Simulation summary

formula	space group	method	energy of formation [eV/atom]
Tl2PtS3	P21/m	r²SCAN	-0.4